SrBiAsO6 (P312), (0001) in-plane biaxial strain of -1.2% by r²SCAN (remark: without LO-TO splitting) => maximum zone-center phonon frequency (no LO-TO splitting) 670 cm^-1
Ni3AuIn4 (Im-3m) by r²SCAN+rVV10 => theoretical energy band gap 0.00 eV